Calculated properties

Compound, Symmetry, Functional, Volume per atom [A^3/atom]
La4Po3Te, Pm-3m, DFT-PBEsol, 34.4
ordered PbS0.25Te0.75, "P4/mmm, No. 123", DFT-PBEsol, 31.7
Li2UBr6, "C2/m, No. 12", DFT (r2SCAN), 29.8
Y6P5As, C2/m, DFT-PBEsol, 22.3
Ag7Cu2, "C2/m, No. 12", DFT-PBEsol, 15.5
Ba2P, "Fd-3m, No. 227", DFT-PBEsol, 47.3
CoSi, C2/m, DFT-PBEsol, 11.5
Ca3Ga4Al2, "C2/m, No. 12", DFT-PBEsol, 21.5